Compound	Symmetry	Functional	Remark	net spin moment [Bohr magnetons per atom]
RbSnCl3	P2_1/c	r2SCAN+rVV10	-	0.00
AgIrF7	C2	r²SCAN	-	0.00
half-Heusler LaPtBi	-	GGA-PBE	-	0.00
La3SbSe3	Cc	r2SCAN+rVV10	-	0.00
NaTaS2	P-6m2	r²SCAN	-	0.00
RbCuSe	P6_3/mmc	GGA-PBE	-	0.00
Tl2Cu2SiSe4	Ibam	r2SCAN+rVV10	-	0.00
AgBiOTe	P4/nmm	r2SCAN+rVV10	-	0.00
Cs3PaS4	Pnma	r2SCAN+rVV10	-	0.00
MnTi2O4	I4_1/a	r2SCAN+U+rVV10	the magnetic order is undecided	0.43
MnNiAs	Pnma	r²SCAN	-	1.36
Ce3Si5P	P-62m	GGA-PBE	-	0.00
LiMnO(AsO4)	P-1	r2SCAN+U	-	0.00
GdMoB2	Pnma	r²SCAN	-	1.81
ZnCoCr4S8	F-43m	r²SCAN	-	0.64
LiBeF3	P2_1/c	r2SCAN0	-	0.00
CuCo2VS4	Cmm2	r²SCAN	-	0.00
LuTiGe	P4/nmm	r²SCAN	-	0.17
Na2Ca3V2F12	C2/m	r2SCAN+U	-	0.00
cubic BAs	F-43m	r²SCAN	-	0.00
Y9Cu	P4/mmm	r²SCAN	-	0.13
CuPdF6	R-3	r²SCAN	-	0.00
RbVHSe	P4/mmm	r2SCAN+rVV10	-	0.00
Rb10Cd3O8	Cm	r²SCAN	-	0.00